r2SCAN + transition-state theory predicts that H at an interstitial site in amorphous Ga-Zn oxide (Ga:Zn = 2:1 at. ratio) (N = 168 atoms, sample 7) (remark: a learned potential made the glass; the activation energy is too high, to judge by measurements) has a log10 diffusion coefficient (cm²/s) of the defect with charge +1 at T = 100 °C of -15.2, a log10 diffusion coefficient (cm²/s) of the defect with charge +1 at T = 200 °C of -12.6 and a log10 diffusion coefficient (cm²/s) of the defect with charge +1 at T = 300 °C of -10.9.
HISS + transition-state theory with r2SCAN prefactors predicts that H at an interstitial site in amorphous Sn-Zn oxide (Sn:Zn = 1:2 at. ratio) (N = 154 atoms, sample 1) (remark: a learned potential made the glass; the activation energy is too high, to judge by measurements on In-Ga-Zn oxides) has a log10 diffusion coefficient (cm²/s) of the defect with charge +1 at T = 100 °C of -20.2, a log10 diffusion coefficient (cm²/s) of the defect with charge +1 at T = 200 °C of -16.3, a log10 diffusion coefficient (cm²/s) of the defect with charge +1 at T = 300 °C of -13.8 and a log10 diffusion coefficient (cm²/s) of the defect with charge +1 at T = 400 °C of -12.1.
HSE06 (relaxed in HSE06) + transition-state theory with r2SCAN prefactors gives H_i in low-density a-InGaZnO4 (ρ = 5.24 g/cm³) (N = 168 atoms, sample 6) (remark: a learned potential made the glass; the activation energy is too high, to judge by measurements) a trap-limited defect diffusivity at 100 °C as log10(D in cm²/s), EF at the CBM, trapping in charge state -1 of -20.5.
HISS + transition-state theory with r2SCAN prefactors predicts that interstitial H in amorphous In-Sn oxide (In:Sn = 5:1) (mean over samples) (remark: a learned potential made the glass; the activation energy is too high, to judge by measurements on In-Ga-Zn oxides) has a trap-limited defect diffusivity at 100 °C as log10(D in cm²/s), EF at the CBM, trapping in charge state -1 of -20.5, a trap-limited defect diffusivity at 200 °C as log10(D in cm²/s), EF at the CBM, trapping in charge state -1 of -16.4, a trap-limited defect diffusivity at 300 °C as log10(D in cm²/s), EF at the CBM, trapping in charge state -1 of -13.8 and a trap-limited defect diffusivity at 400 °C as log10(D in cm²/s), EF at the CBM, trapping in charge state -1 of -11.9.
DD-PBE0 + transition-state theory with r2SCAN prefactors gives interstitial H in amorphous In-W-Zn oxide (In:W:Zn = 3:1:2) (155-atom sample no. 4) (remark: a learned potential made the glass; the activation energy is too high, to judge by measurements on In-Ga-Zn oxides) a log10 diffusion coefficient (cm²/s) of the defect with charge +1 at T = 100 °C of -22.3, a log10 diffusion coefficient (cm²/s) of the defect with charge +1 at T = 200 °C of -18.1, a log10 diffusion coefficient (cm²/s) of the defect with charge +1 at T = 300 °C of -15.3 and a log10 diffusion coefficient (cm²/s) of the defect with charge +1 at T = 400 °C of -13.4.
HISS + transition-state theory with r2SCAN prefactors predicts that interstitial H in amorphous In-Ga-Zn-O with an In:Ga:Zn atomic ratio of 1:3:6 (N = 154 atoms, sample 2) (remark: a learned potential made the glass; the activation energy is too high, to judge by measurements) has a log10 diffusion coefficient (cm²/s) of the defect with charge +1 at T = 100 °C of -17.8, a log10 diffusion coefficient (cm²/s) of the defect with charge +1 at T = 200 °C of -14.1 and a log10 diffusion coefficient (cm²/s) of the defect with charge +1 at T = 300 °C of -11.7.
HSE06 + transition-state theory with r2SCAN prefactors predicts that interstitial H in amorphous In-Ga oxide (In:Ga = 1:1) (180-atom sample no. 8) (remark: a learned potential made the glass; the activation energy is too high, to judge by measurements) has a log10 diffusion coefficient (cm²/s) of the defect with charge +1 at T = 100 °C of -20.9.
HISS + transition-state theory with r2SCAN prefactors gives H at an interstitial site in amorphous In-Zn oxide (In:Zn = 2:1 at. ratio) (averaged over samples) (remark: a learned potential made the glass; the activation energy is too high, to judge by measurements) a trap-limited defect diffusivity at 100 °C as log10(D in cm²/s), EF at the CBM, trapping in charge state -1 of -19.4, a trap-limited defect diffusivity at 200 °C as log10(D in cm²/s), EF at the CBM, trapping in charge state -1 of -15.5 and a trap-limited defect diffusivity at 300 °C as log10(D in cm²/s), EF at the CBM, trapping in charge state -1 of -13.0.